Formula, System, Method, Remark, Zero-point-corrected log10 of the reverse reaction rate in s⁻¹ at 125 °C, Zero-point-corrected log10 of the reverse reaction rate in s⁻¹ at 400 °C
Ge dangling bond back-bonded to three Ge atoms near the Al₂O₃/Ge(001) interface, "0.6 Å into the Ge from interface 2, the lower (001) face of Ge against Al2O3, total charge -1, reaction: Ge-H + H in a bond of the channel → bare Ge + H2", HSE06 + transition-state theory with a kT/h prefactor, one path at one site in one model; the bonds that change differ from those named; the products have a lower arrangement; not checked against measurements, -1.0, 4.9